Simulation summary

Task: estimate the r2SCAN+rVV10 result for BN in F-43m.
Answer: energy relative to wurtzite -19.49 meV atom⁻¹

Q: What does AM05 give for cadmium selenide (CdSe) in Fm3̄m (remark: doubtful: it includes the strain energy of another functional's geometry)?
A: The energy relative to wurtzite is 128.9 meV atom⁻¹.